Ni1 Si2 (Fm-3m), O_i migration, highest saddle point along the three-dimensional migration path, O adjacent to 3 Si and 1 Ni
functional: r²SCAN
nearest O–Si separation: 1.69 angstrom
nearest O–Ni separation: 1.98 angstrom
separation of the oxygen atom from the closest ideal O-neighboring silicon lattice site: 1.31 angstrom
O hop length: 1.57 angstrom